formula & space group & method & remark & result \\
\hline
Np2O9P2 & Cmce & r2SCAN+U & - & theoretical E_gap 2.2 eV \\
TlSbH2Cl8 & P-1 & r2SCAN+rVV10 shifted to the HSE06 gap & - & long-wavelength index of refraction 1.80; optical dielectric constant 3.26; refractive index at a wavelength of 589 nm 1.85; zero-frequency electronic birefringence Δn(0) 0.078; optical birefringence at 589 nm 0.083; Abbe number (νd) 20 \\
CmAtO5 & C2/c & r²SCAN & - & size of the spin moment μS per curium atom with spin-orbit interaction included 5.77 μ_B \\
CuCr2O7·2H2O & P2_1/c & r2SCAN+rVV10 shifted to the HSE06 gap & - & long-wavelength index of refraction 2.02; optical dielectric constant 4.08; refractive index at a wavelength of 589 nm 2.09; zero-frequency electronic birefringence Δn(0) 0.121; optical birefringence at 589 nm 0.148; Abbe number (νd) 18 \\
KDySiSe4 & P21 & r2SCAN+rVV10 shifted to the HSE06 gap & 4f levels left out & direct absorption onset at α = 1 μm⁻¹ 3.36 eV; theoretical E_onset − Eg 0.26 eV; direct absorption onset at α = 10 μm⁻¹ 3.87 eV; direct absorption coefficient at 589 nm 0.00 per μm; ideal solar cell efficiency η (thickness L = 0.5 μm, direct absorption) 1.8 % \\
Ba2SiAsP & Pmmn & r2SCAN+rVV10 & - & bare conduction-electron plasma energy Ep 2.89 eV; lowest bare plasma energy over all polarisations 0.64 eV; energy of the lowest-lying plasmon 10.81 eV; solar absorptance of an opaque sample 59 %; light transmittance τv of a 10 nm layer 56 %; hyperbolic spectral bandwidth Δ(ħω) 1.33 eV \\
RuNi2Ta & P4/mmm & r²SCAN & - & EFG Vzz (Ta) 2.84 ×10²¹ V/m²; EFG asymmetry parameter η at the Ta site 0.00; unsigned quadrupole coupling constant (QCC) of Ta 218 MHz; highest Ta NQR frequency 46.7 MHz; EFG Vzz (Ni) 2.46 ×10²¹ V/m²; EFG asymmetry parameter η at the Ni site 0.10 \\
FeRbF4 & Pbcm & HSE & - & theoretical E_gap 4.9 eV \\
Cu5Zn2Ge & I4/mmm & r²SCAN & - & EFG Vzz (Zn) -0.16 ×10²¹ V/m²; EFG asymmetry parameter η at the Zn site 0.00; unsigned quadrupole coupling constant (QCC) of Zn 0.479 MHz; highest Zn NQR frequency 0.144 MHz; EFG Vzz (Ge) 2.03 ×10²¹ V/m²; EFG asymmetry parameter η at the Ge site 0.00 \\
C24H38Cu4I6N4O4 & P-1 & r2SCAN+rVV10 & - & ∂Eg/∂p 95.2 meV/GPa; theoretical volumetric deformation potential of the energy gap -1.20 eV; theoretical dE_g^dir/d ln V -1.20 eV; B 12.6 GPa \\
Na3Y3TcO8 & R-3m & r²SCAN & - & electron occupation of the 4d subshell per yttrium atom 1.2; occupied Y 4d band centre relative to the VBM -3.71 eV; electron occupation of the 4d subshell per technetium atom 4.8; occupied Tc 4d band centre relative to the VBM -3.17 eV; electron occupation of the 2p subshell per oxygen atom 5.0; occupied O 2p band centre relative to the VBM -3.16 eV \\
Ca3Si4 & P63/m & r²SCAN & - & distance to the convex hull 0.0 meV per atom; cohesion energy 4.09 eV/atom; ρ 2.47 g/cc \\